DFT results

Crystal & Space group & Functional & Remark & Energy of NH3's fragments side by side in RPBE [eV] \\
\hline
Sc₄ZrN₅(0 1 0) surface & Immm & RPBE & on (010), N next to Sc, H to N & 0.05 \\